Computed values

DFT-HSE06 gives orthorhombic Cs2SrTe2 (space group Ibam) a calculated smallest direct gap of 3.074 eV and a hole mass (harmonic mean over directions) of 1.069 m_e.

r2SCAN+D4 gives monoclinic AlGaInTe3 (space group Cm) (biaxially strained by +2.4% in the (001) plane, cell otherwise fixed) a calculated smallest direct gap of 1.459 eV.